formula & case & functional & remark & energy barrier with respect to the adsorbed state [eV] & transition-state energy referenced to the reactants at infinite separation [eV] \\
\hline
amorphous SiO2 with 4.1 OH per nm² & reaction O-H* + APTES → O-Si(OEt)2(C3H8N)* + EtOH (APTES = (3-aminopropyl)triethoxysilane), 1.45 nm² cell & optB88-vdW//r2SCAN+rVV10 & r2SCAN+rVV10 missed its lab check on barriers; a lower path may exist; one patch of a glass that a learned potential made; the slab has a lower form & 1.20 & -0.83 \\